First-principles data

The band of the O-H stretch of hydrogen-bonded OH bonded to Si (the highest in wavenumber of 3 such; one mode per cell) at the reacting site before the step O-H* + O-SiMe2(NMe2)* → (O)2SiMe2* + HNMe2 (earlier: SiMe2(NMe2)2 binds at O-H and loses NMe2 as HNMe2) on SiO₂ (amorphous, surface OH: 4.1 nm⁻²) (cell covering 1.5 square nanometres) was studied in r2SCAN+rVV10 (remark: such values missed their lab check in r2SCAN+rVV10; one small patch, and a learned potential made the glass), where its harmonic vibrational frequency equals 3674 1/cm and its harmonic wavenumber with deuterium substituted for hydrogen equals 2674 1/cm.
Within r2SCAN+rVV10, the band of the bend of SiH bonded to three Si (4 modes per cell) at the reacting site before the step GeH3* → GeH* + H2(g) (at two bonded surface atoms (Si-GeH3 and Si-H)) on otherwise H-covered Si(110) (1.3 nm² cell) is found to have a harmonic vibrational frequency (intensity-weighted average) of 635 1/cm and a harmonic wavenumber with deuterium substituted for hydrogen of 472 1/cm.